Simulation summary

- Al4PAs2Sb (010) (Cm), d_slab = 10.2 Å: optB88-vdW surface energy γ 0.82 J/m^2
- ScInGa2O6 (scandium indium gallium oxide) (R3): hybrid DFT (HSE06) (remark: doubtful: it includes the strain energy of another functional's geometry) ΔE_mix vs. R3c ScGaO3 and R3c InGaO3 3.185 meV per atom
- sodium antimonite (NaSbO2) (C2/c), (001) face, d_slab = 10.9 Å: vdW-DF-cx (remark: doubtful: it includes the strain energy of another functional's geometry) surface energy γ 0.61 J/m^2
- tantalum ditelluride (TaTe2) (P63/mmc), isolated sheet, layer number N = 1: optB88-vdW (remark: doubtful: it includes the strain energy of another functional's geometry) enthalpy of formation -0.24 eV/atom